Simulation summary

[r2SCAN] AgIrS₂ in R-3m, neutral S vacancy, sulfur chemical potential at its upper limit: formation energy = 2.49 eV